First-principles data

| Compound | Space group | Method | Result |
|---|---|---|---|
| monoclinic Na$_{4}$Ca$_{2}$TiAs$_{4}$ | #9 | r²SCAN+rVV10 | electrons per atom (filled shells, Ti 3d) 2.8; band centre from the valence band top (filled shells, Ti 3d) -1.37 eV; electrons per atom (filled shells, As 4s) 1.7; band centre from the valence band top (filled shells, As 4s) -9.40 eV; electrons per atom (filled shells, As 4p) 4.6; band centre from the valence band top (filled shells, As 4p) -1.28 eV |
| tetragonal La$_{2}$Pd$_{3}$InAl$_{4}$ | #115 | r2SCAN | field gradient Vzz (La) 6.74 ×10²¹ V/m²; field gradient's asymmetry (La) 0.36; quadrupole coupling size (La) 33.6 MHz; highest NQR line (La) 7.10 MHz; field gradient Vzz (In) -10.3 ×10²¹ V/m²; field gradient's asymmetry (In) 0.00 |